Simulation summary

[r²SCAN+rVV10] Pd2Te7 (R-3): volume = 26.4 Å3/atom